First-principles data

[r2SCAN+rVV10] single Bi adatom on the W(110) surface: nearest-neighbor W distance at the lowest-energy site = 2.81 Å, vertical adatom height in the most favourable adsorption site, referenced to the clean surface's outermost atom = 2.27 Å, Bader charge at the preferred adsorption site = -0.20 e, abs(μ_spin) on the adatom (Hirshfeld, lowest site) = 0.00 μ_B